Sc8Pt4Cu2ZnCd (space group No. 10)
functional: HISS+SOC
remark: doubtful: it includes the strain energy of another functional's geometry
Sc4Pt2CuZn–Sc4Pt2CuCd mixing energy (R-3m endmembers as reference): 0.829 meV per atom